First-principles data

the gas-phase dissociative ionization e⁻ + IrMeCl2 → IrCl2⁺ + CH3 + 2 e⁻ by PBE0-D3(BJ)//ωB97X-D3(BJ) (remark: not checked against measurements) → thermodynamic threshold (T = 0 K) 12.15 eV
low-density a-InGaZnO₄ (ρ = 5.53 g/cm³), Ga atom (with a share of the trapped electrons; neighbours O at 1.88, 1.92 and 1.95 Å; nearest metal Zn at 2.44 Å; 4.25 Å from the defect) at an O vacancy holding one H (charge -1; as H on metal; the missing O was bonded to 2 In and 1 Zn; nearest metals In at 2.0 Å, In at 2.1 Å, Zn at 2.7 Å, Zn at 3.5 Å and In at 3.6 Å) by r2SCAN ΔSCF (remark: not checked against measurements; a learned potential made the glass; it may ionize in a larger cell; metals trap two of the electrons, and in HSE06 such forms are almost never as stable as charge +1; without the cell's charged background, about 0.2 eV higher per unit of positive charge) → Ga 2p core-level shift (CLS) from the mean Ga binding energy in the pristine film -0.95 eV